Calculated properties

* sulphur (space group #154), +1.5% [0001] uniaxial strain: LDA (remark: doubtful: it relaxed to a cell whose proportions differ from the given one's by over 8%) strain energy Es 2.090 meV atom⁻¹, σ (uniaxial, tension positive) 2.102 GPa